Computed values

Calculations on RbMg(CO$_{3}$)F [P$\bar{6}$2m] with HSE06 yield an ion-clamped dielectric constant of 2.30, an index of refraction (n) of 1.52, a n$_{max}$ − n$_{min}$ of 0.117, a reflectance R (hν < E$_{g}$) of 0.042 and an α$_{el}$ of 6.66 Å³ per formula unit.
Calculations on C$_{14}$H$_{14}$CoN$_{2}$O$_{8}$ [P$\bar{1}$] with r²SCAN+rVV10 and HSE06 yield an ion-clamped dielectric constant of 3.23, an ε$_{ionic}$ of 1.47, an index of refraction (n) of 1.80, a n$_{max}$ − n$_{min}$ of 0.606, a reflectance R (hν < E$_{g}$) of 0.081 and an α$_{el}$ of 34.6 Å³ per formula unit.
Calculations on La$_{3}$FeO$_{6}$ [Cmc2$_{1}$] with r²SCAN+U and HSE06 yield an ion-clamped dielectric constant of 3.95, an ε$_{ionic}$ of 13.3, an index of refraction (n) of 1.99, a n$_{max}$ − n$_{min}$ of 0.036, a reflectance R (hν < E$_{g}$) of 0.109 and an α$_{el}$ of 18.8 Å³ per formula unit.
With HSE06, we obtain for AgHgPS$_{4}$ [Pc] an ion-clamped dielectric constant of 6.04, an index of refraction (n) of 2.46, a n$_{max}$ − n$_{min}$ of 0.073, a reflectance R (hν < E$_{g}$) of 0.178 and an α$_{el}$ of 23.4 Å³ per formula unit.
With HSE06, we obtain for pyrochlore Y$_{2}$Hf$_{2}$O$_{7}$ [Fd$\bar{3}$m] an ion-clamped dielectric constant of 3.97, an index of refraction (n) of 1.99, a n$_{max}$ − n$_{min}$ of 0.000, a reflectance R (hν < E$_{g}$) of 0.110 and an α$_{el}$ of 17.0 Å³ per formula unit.
With HSE06, we obtain for YInTeO$_{6}$ [P312] an ion-clamped dielectric constant of 3.54, an index of refraction (n) of 1.88, a n$_{max}$ − n$_{min}$ of 0.100, a reflectance R (hν < E$_{g}$) of 0.093 and an α$_{el}$ of 13.0 Å³ per formula unit.
With r2SCAN, we obtain for CsK$_{2}$Ho(PO$_{4}$)$_{2}$ [P$\bar{3}$m1] an ion-clamped dielectric constant of 2.69, an ε$_{ionic}$ of 5.76, an index of refraction (n) of 1.64, a n$_{max}$ − n$_{min}$ of 0.019, a reflectance R (hν < E$_{g}$) of 0.059 and an α$_{el}$ of 18.9 Å³ per formula unit.
Calculations on AgTaO$_{2}$F$_{2}$ [P2$_{1}$/m] with r2SCAN yield an ion-clamped dielectric constant of 3.53, an ε$_{ionic}$ of 9.86, an index of refraction (n) of 1.88, a n$_{max}$ − n$_{min}$ of 0.231, a reflectance R (hν < E$_{g}$) of 0.093 and an α$_{el}$ of 9.44 Å³ per formula unit.
Calculations on KSb$_{2}$ [C2/m] with r²SCAN and r²SCAN+rVV10 yield an ion-clamped dielectric constant of 13.2, an ε$_{ionic}$ of 5.08, an index of refraction (n) of 3.64, a n$_{max}$ − n$_{min}$ of 1.810, a reflectance R (hν < E$_{g}$) of 0.324 and an α$_{el}$ of 20.2 Å³ per formula unit.
Calculations on Rb$_{2}$V$_{3}$O$_{8}$ [P4bm] with r²SCAN+U and HSE06 yield an ion-clamped dielectric constant of 3.10, an ε$_{ionic}$ of 4.34, an index of refraction (n) of 1.76, a n$_{max}$ − n$_{min}$ of 0.198, a reflectance R (hν < E$_{g}$) of 0.076 and an α$_{el}$ of 21.9 Å³ per formula unit.
Calculations on Sn$_{4}$GeTe$_{4}$Se [R3m] with r²SCAN and r²SCAN+rVV10 yield an ion-clamped dielectric constant of 40.4, an ε$_{ionic}$ of 277, an index of refraction (n) of 6.36, a n$_{max}$ − n$_{min}$ of 0.387, a reflectance R (hν < E$_{g}$) of 0.530 and an α$_{el}$ of 66.5 Å³ per formula unit.
Calculations on Ba$_{5}$Zn$_{2}$(BO$_{3}$)$_{4}$F$_{2}$ [C2/c] with r2SCAN yield an ion-clamped dielectric constant of 3.02, an ε$_{ionic}$ of 7.46, an index of refraction (n) of 1.74, a n$_{max}$ − n$_{min}$ of 0.040, a reflectance R (hν < E$_{g}$) of 0.073 and an α$_{el}$ of 34.8 Å³ per formula unit.